First-principles data

| Crystal | Space group | measured | Method | Longitudinal speed of sound [km/s] | Transverse speed of sound [km/s] | Debye temperature [K] |
|---|---|---|---|---|---|---|
| orthorhombic Sb2Se3 | #62 | Debye temperature 240 K (orthorhombic) | r²SCAN+rVV10 | 2.81 | 1.57 | 166 |